Simulation summary

r2SCAN meta-GGA predicts that orthorhombic LaYO3 (Pnma) (remark: without LO-TO splitting) has a top zone-centre optical mode of 608 cm⁻¹. r²SCAN+rVV10 predicts that KCu$_{2}$NbSe$_{4}$ (potassium copper niobium selenide) (Ama2) (remark: without LO-TO splitting) has a top zone-centre optical mode of 333 cm⁻¹. r²SCAN+rVV10 predicts that RbNaPb$_{2}$As$_{2}$ (rubidium sodium lead arsenide) (P3m1) (remark: without LO-TO splitting) has a top zone-centre optical mode of 191 cm⁻¹. r²SCAN+rVV10 gives SrCaAs$_{2}$ (strontium calcium arsenide) (P$\bar{6}$2m) (remark: without LO-TO splitting) a top zone-centre optical mode of 240 cm⁻¹.